[rev-vdW-DF2] CaTiCl6 [P312]: formation energy = -2.04 eV/atom
[r2SCAN+rVV10] BaPdSn3 [I4mm]: formation energy = -0.71 eV/atom